Crystal & Case & Theory & Remark & E_seg vs. substitutional solute in bulk RhAl (E_seg < 0: segregation favored) [eV] \\
\hline
P substituting for Al at the Σ3 (111)[1-10] symmetric tilt grain boundary in CsCl-type RhAl & substituting on the most open Al site, one solute atom per 0.61 nm² & r2SCAN & not checked against measurements & -1.44 \\